Within LDA, Nb2Au (space group I4/mcm) is found to have a calculated band gap of 0.00 eV.
A neutral C_i center in Pt6AuIn (space group P4/mmm) (32-atom cell, from the pure elements) was studied in PET-OMat-S (machine-learned potential), where its E_f equals 1.09 eV.
The (110) face of potassium tetrafluoropalladate(II) (space group C2/m) (15.0 Å film) was studied in MS1, where its conduction band minimum below the vacuum level equals 1.99 eV.
A neutral V_Al center (site 3 of 4) in InAl2PAs2 (space group P3m1) (48-atom cell) was studied in PBE0 (remark: doubtful: the moment doesn't fit the electron count, so bands are partly filled on this k-mesh), where its calculated widest band gap in the vicinity of the Fermi level equals 0.934 eV, its calculated HOMO-LUMO gap equals 0.000 eV, its total magnetization of the cell equals 2 μB and its max. atomic spin moment m_s equals 0.224 μB.